Computed values

| Formula | Space group | Theory | Result |
|---|---|---|---|
| V5(PO4)2(P2O7)2 | P21/c | r2SCAN+U | magnetization 0.083 T; spin polarization at the Fermi level 100 % |
| FrRb(O2)2 | C2/m | r²SCAN | electron effective mass at 4° from [10−1] 1.8 m_e; electron effective mass along [010] 3.0 m_e; electron effective mass at 5° from [101] 4.8 m_e |
| NaLa6FeI12 | R-3 | HSE | computed E_g (direct) 1.69 eV; computed energy gap including spin-orbit interaction 1.62 eV |
| WPd6Ag | P4/mmm | r²SCAN | interband imaginary permittivity ε″ at 3 eV 20; interband imaginary permittivity ε″ at 5 eV 6.6 |
| Y2RhPt | Fm-3m | r²SCAN | E_f -1.07 eV/atom |
| YMgAgGa | F-43m | r²SCAN | elastic stiffness C11 97.1 GPa; elastic stiffness C12 57.5 GPa; elastic stiffness C44 41.7 GPa |
| DyAsSe | Pnma | r²SCAN | interband imaginary permittivity ε″ at 0.5 eV 17; interband imaginary permittivity ε″ at 0.75 eV 21; interband imaginary permittivity ε″ at 1 eV 15; interband imaginary permittivity ε″ at 1.25 eV 17; interband imaginary permittivity ε″ at 1.5 eV 17; interband imaginary permittivity ε″ at 2 eV 16 |
| SrLa2YSe4 | P2/m | r2SCAN+rVV10 | d_NN(Y–Se) 2.93 Å; d_NN(La–Se) 3.01 Å; d_NN(Sr–Se) 3.01 Å |